Calculated properties

tetragonal Sc₂SiSe in I4₁/amd, (001) face by r²SCAN+rVV10 -> work function φ 4.2 eV
Hf3O in R-3c, (20-25) surface by DFT (r2SCAN) -> work function φ 3.4 eV